Computed values

formula, symmetry, functional, modulus of elasticity in shear [GPa], E-modulus [GPa]
HgNi₂Se₃, "P3̄m1, no. 164", r2SCAN+rVV10, 27, 71
Ag₄Al₄Sc₃, "Immm, no. 71", DFT (LDA), 55, 140